Within HSE, a complex of a magnesium dopant on a gallium site and an arsenic vacancy in cubic gallium monoarsenide (in its lowest form at each charge) (remark: the spin is unsure; a charge isn't stable at this strain) is found to have a transition level above the valence band top at a hydrostatic volume change of +1.5% (-1/-2) of 1.089 eV, a transition level above the valence band top at +2% biaxial strain in the (001) plane in the most favourable orientation (-1/-2) of 0.902 eV and a transition level above the valence band top at +1% strain under uniaxial stress along [110] in the most favourable orientation (-1/-2) of 1.025 eV.